* Sn3Mg3K2O10 (No. 12), no spin: r2SCAN meta-GGA calculated minimum vertical gap between the valence and conduction bands 2.99 eV